Ba2BiSbO6 (R-3, No. 148) was studied in r2SCAN, where its onset of the high-absorption region (α ≥ 10/μm) equals 3.289 eV, its reflectivity at 589 nm equals 16.04 %, its index of refraction n for 589 nm light equals 2.336, its k at 589 nm equals 0.000, its index of refraction n for 193 nm light equals 2.163 and its k at 193 nm equals 0.834.
Within SOGGA, stannite Cu2ZnGeS4 (I-42m, No. 121) (strained +1.5% in shear between [001] and [100]) is found to have an onset of the high-absorption region (α ≥ 10/μm) of 1.581 eV, a reflectivity at 589 nm of 27.12 %, an index of refraction n for 589 nm light of 3.000, a k at 589 nm of 0.681, an index of refraction n for 193 nm light of 2.470 and a k at 193 nm of 1.989. Measurements on unstrained Cu2ZnGeS4 (phase not stated) find a refractive index of 2.65 (at 886 nm, at photon energy 1.4 eV).
Within r2SCAN+D4, B6NP5 (Pmm2, No. 25) (biaxial ε∥ = +3%, (001) plane) is found to have an onset of the high-absorption region (α ≥ 10/μm) of 3.693 eV, a reflectivity at 589 nm of 26.64 %, an index of refraction n for 589 nm light of 3.132, a k at 589 nm of 0.060, an index of refraction n for 193 nm light of 3.752 and a k at 193 nm of 3.145.
Within MS0, B8 BaO is found to have an onset of the high-absorption region (α ≥ 10/μm) of 4.214 eV, a reflectivity at 589 nm of 13.10 %, an index of refraction n for 589 nm light of 2.134, a k at 589 nm of 0.000, an index of refraction n for 193 nm light of 2.318 and a k at 193 nm of 0.930. As measured, BaO (Fm-3m) has a refractive index of 1.9 (300 K, over 400-700 nm).
Pd2SiS6 (C2/m) was studied in HSE06+D3(BJ), where its onset of the high-absorption region (α ≥ 10/μm) equals 1.702 eV, its reflectivity at 589 nm equals 43.83 %, its index of refraction n for 589 nm light equals 4.498, its k at 589 nm equals 1.344, its index of refraction n for 193 nm light equals 1.864 and its k at 193 nm equals 1.343.
Within r2SCAN+D3(BJ), AuSi6F5 (Cmcm, No. 63) is found to have an onset of the high-absorption region (α ≥ 10/μm) of 1.044 eV, a reflectivity at 589 nm of 18.13 %, an index of refraction n for 589 nm light of 1.867, a k at 589 nm of 0.950, an index of refraction n for 193 nm light of 1.901 and a k at 193 nm of 1.038.
Within r2SCAN, double perovskite Sr2AlTaO6 ([110] axis strained uniaxially by -2%) is found to have an onset of the high-absorption region (α ≥ 10/μm) of 4.885 eV, a reflectivity at 589 nm of 12.64 %, an index of refraction n for 589 nm light of 2.103, a k at 589 nm of 0.000, an index of refraction n for 193 nm light of 1.640 and a k at 193 nm of 0.859.
BaSrAgSb (F-43m, No. 216) was studied in r2SCAN, where its onset of the high-absorption region (α ≥ 10/μm) equals 0.774 eV, its reflectivity at 589 nm equals 29.98 %, its index of refraction n for 589 nm light equals 2.879, its k at 589 nm equals 1.183, its index of refraction n for 193 nm light equals 0.933 and its k at 193 nm equals 1.476.
LuSiO (R-3m) was studied in MS1, where its onset of the high-absorption region (α ≥ 10/μm) equals 2.231 eV, its reflectivity at 589 nm equals 33.94 %, its index of refraction n for 589 nm light equals 3.767, its k at 589 nm equals 0.290, its index of refraction n for 193 nm light equals 1.667 and its k at 193 nm equals 2.087.
K6OSe2 (P-3m1) (+3% shear strain between [1-100] and [0001]) was studied in r2SCAN, where its onset of the high-absorption region (α ≥ 10/μm) equals 3.240 eV, its reflectivity at 589 nm equals 12.38 %, its index of refraction n for 589 nm light equals 2.085, its k at 589 nm equals 0.011, its index of refraction n for 193 nm light equals 1.365 and its k at 193 nm equals 1.524.
chalcopyrite CdGeP2 (biaxial ε∥ = +1.6%, (110) plane) was studied in HLE17, where its onset of the high-absorption region (α ≥ 10/μm) equals 2.001 eV, its reflectivity at 589 nm equals 38.25 %, its index of refraction n for 589 nm light equals 4.092, its k at 589 nm equals 0.762, its index of refraction n for 193 nm light equals 1.592 and its k at 193 nm equals 2.265. In experiments on unstrained CdGeP2 (chalcopyrite, I-42d), the refractive index is 3.15 (at 10600 nm).
Within r2SCAN, ordered Mg0.25Hg0.75S0.25Te0.75 (Pmm2, No. 25) is found to have an onset of the high-absorption region (α ≥ 10/μm) of 1.770 eV, a reflectivity at 589 nm of 35.21 %, an index of refraction n for 589 nm light of 3.615, a k at 589 nm of 1.010, an index of refraction n for 193 nm light of 1.795 and a k at 193 nm of 1.987.
Within TASK, zinc-blende MgTe ([111] axis strained uniaxially by -4.5%) is found to have an onset of the high-absorption region (α ≥ 10/μm) of 5.417 eV, a reflectivity at 589 nm of 12.21 %, an index of refraction n for 589 nm light of 2.074, a k at 589 nm of 0.000, an index of refraction n for 193 nm light of 3.340 and a k at 193 nm of 2.081.
CaSiF6 (R-3, No. 148) ([0001] axis strained uniaxially by -2%) was studied in PBE0, where its onset of the high-absorption region (α ≥ 10/μm) equals 11.49 eV, its reflectivity at 589 nm equals 2.087 %, its index of refraction n for 589 nm light equals 1.338, its k at 589 nm equals 0.000, its index of refraction n for 193 nm light equals 1.377 and its k at 193 nm equals 0.000.
SiI4 (I-43m, No. 217) was studied in MGGAC, where its onset of the high-absorption region (α ≥ 10/μm) equals 4.607 eV, its reflectivity at 589 nm equals 7.909 %, its index of refraction n for 589 nm light equals 1.782, its k at 589 nm equals 0.000, its index of refraction n for 193 nm light equals 2.827 and its k at 193 nm equals 0.872.
Within HSE06, Sr8SnPbO12 (R-3, No. 148) is found to have an onset of the high-absorption region (α ≥ 10/μm) of 4.476 eV, a reflectivity at 589 nm of 10.06 %, an index of refraction n for 589 nm light of 1.929, a k at 589 nm of 0.000, an index of refraction n for 193 nm light of 2.356 and a k at 193 nm of 0.450.